DD-RSH-CAM run on ZrO2 [P42/nmc], interstitial Na (remark: a lower state may be missing; a further charge may be stable; this method missed its lab check) finished: max. stable charge state q = 1 e, lowest charge state that is stable = 0.00 e
r²SCAN with HSE06 band edges run on HfZrO₄ [P2₁, monoclinic], Ta replacing Zr, an ordered alloy (remark: this method missed its lab check) finished: max. stable charge state q = 1 e, lowest charge state that is stable = -1 e
r²SCAN with HSE06 band edges run on 4H-SiC, interstitial N (remark: a lower state may be missing; a charge may not be stable) finished: max. stable charge state q = 2 e
DD-RSH-CAM run on Al7BN8 [Cm], Mg on Al's site, an ordered alloy, on the 4b site with 4 N neighbours at a mean 1.90 Å (remark: this method missed its lab check) finished: max. stable charge state q = 3 e
dielectric-dependent range-separated hybrid r²SCAN run on C_Se defect in a free-standing GaSe monolayer finished: upper limit of the stable charge-state range = 1 e, stable charge state, min. = -1 e
DD-RSH-CAM run on Ge, Te on a lattice site (remark: this method missed its lab check) finished: max. stable charge state q = 2 e, lowest charge state that is stable = 0.00 e
DD-RSH-CAM run on CaF₂ [Fm3̄m, cubic], interstitial W (remark: a lower state may be missing; a further charge may be stable; the carriers may be the host's own; a charge may not be stable; this method missed its lab check) finished: max. stable charge state q = 6 e
r²SCAN with HSE06 band edges run on ZnSe, interstitial Mg (remark: a further charge may be stable; a lower state may be missing) finished: max. stable charge state q = 2 e, lowest charge state that is stable = 0.00 e
r²SCAN with HSE06 band edges run on zinc-blende CdS [F-43m], interstitial O (remark: a lower state may be missing) finished: max. stable charge state q = 1 e
DD-RSH-CAM run on InP, interstitial Si (remark: a lower state may be missing; a charge may not be stable; the guest may have taken a host atom's site; a further charge may be stable; this method missed its lab check) finished: max. stable charge state q = 4 e
DD-RSH-CAM run on beta-Ga₂O₃ [C2/m, monoclinic], Rh replacing Ga, on the 4i site with 6 O neighbours at a mean 2.00 Å (remark: the carriers may be the host's own; a charge may not be stable) finished: max. stable charge state q = 2 e
HSE06 run on In4AsP3 [P-43m], interstitial C, an ordered alloy (remark: a charge may not be stable; a lower state may be missing; this method missed its lab check) finished: max. stable charge state q = 2 e
DD-RSH-CAM run on wurtzite ZnO [P63mc], Mn on Zn's site (remark: this method missed its lab check) finished: max. stable charge state q = 2 e, lowest charge state that is stable = 0.00 e
DD-RSH-CAM run on cubic BAs [F4̄3m, cubic], Si replacing As (remark: this method missed its lab check) finished: max. stable charge state q = 0.00 e, lowest charge state that is stable = -1 e
DD-RSH-CAM run on InAl₇N₈ [Cm, monoclinic], O replacing N, an ordered alloy, on the 4b site with 3 Al + 1 In neighbours at a mean 1.92 Å (remark: a lower state may be missing; a further charge may be stable; this method missed its lab check) finished: max. stable charge state q = 1 e, lowest charge state that is stable = -1 e
r²SCAN+rVV10 with HSE06 band edges run on InAs, interstitial Si (remark: a lower state may be missing; this method missed its lab check) finished: max. stable charge state q = 2 e, lowest charge state that is stable = 0.00 e
HSE06 run on In₃AlAs₄ [P4̄3m, cubic], B replacing As, an ordered alloy (remark: a further charge may be stable) finished: max. stable charge state q = 0.00 e, lowest charge state that is stable = -2 e
DD-RSH-CAM run on CuAu-ordered GaAlAs₂, Mg replacing Ga, an ordered alloy (remark: this method missed its lab check) finished: max. stable charge state q = 0.00 e, lowest charge state that is stable = -1 e
DD-RSH-CAM run on wurtzite InN [P63mc], Ce on In's site (remark: a further charge may be stable; this method missed its lab check) finished: max. stable charge state q = 1 e, lowest charge state that is stable = 0.00 e
DD-RSH-CAM run on AlSb, Co replacing Al (remark: this method missed its lab check) finished: max. stable charge state q = 0.00 e, lowest charge state that is stable = -1 e
HSE06 run on normal spinel MgAl₂O₄, Ga replacing Mg (remark: a lower state may be missing; a further charge may be stable; this method missed its lab check) finished: max. stable charge state q = 1 e, lowest charge state that is stable = -1 e
r²SCAN+rVV10 with HSE06 band edges run on alpha-GeTe, interstitial C (remark: a lower state may be missing; this method missed its lab check) finished: max. stable charge state q = 0.00 e, lowest charge state that is stable = -2 e
HSE06 run on corundum (Al₂O₃), S replacing O (remark: a further charge may be stable) finished: max. stable charge state q = 4 e, lowest charge state that is stable = 0.00 e
r²SCAN with HSE06 band edges run on YAG (Y3Al5O12) [Ia-3d], As on Y's site (remark: a further charge may be stable) finished: max. stable charge state q = 2 e, lowest charge state that is stable = 0.00 e
HSE06 run on AlN, Zn replacing Al (remark: a lower state may be missing; a further charge may be stable; not checked against measurements) finished: max. stable charge state q = 1 e, lowest charge state that is stable = -1 e
DD-RSH-CAM run on beta-Si3N4 [P63/m], vanadium (V, which isn't a vacancy) on Si's site (remark: this method missed its lab check) finished: max. stable charge state q = 1 e, lowest charge state that is stable = -2 e
r²SCAN+rVV10 with HSE06 band edges run on alpha-As₂Te₃ [C2/m, monoclinic], interstitial Li (remark: a lower state may be missing; this method missed its lab check) finished: max. stable charge state q = 1 e, lowest charge state that is stable = 0.00 e
r²SCAN with HSE06 band edges run on cubic Y2O3 [Ia-3], C on O's site (remark: a further charge may be stable) finished: max. stable charge state q = 4 e, lowest charge state that is stable = -2 e
DD-RSH-CAM run on InSb, F replacing Sb (remark: a charge may not be stable; a further charge may be stable; this method missed its lab check) finished: max. stable charge state q = 2 e, lowest charge state that is stable = 0.00 e
HSE06 run on rutile MgF2 [P42/mnm], Ga on Mg's site (remark: this method missed its lab check) finished: max. stable charge state q = 1 e, lowest charge state that is stable = -1 e
DD-RSH-CAM run on bixbyite In₂O₃, interstitial Au (remark: a lower state may be missing; a further charge may be stable; a charge may not be stable; the carriers may be the host's own; this method missed its lab check) finished: max. stable charge state q = 5 e
r²SCAN+rVV10 with HSE06 band edges run on cristobalite-like GeSe₂ [I4̄2d, tetragonal], B replacing Se (remark: a further charge may be stable) finished: max. stable charge state q = -1 e, lowest charge state that is stable = -3 e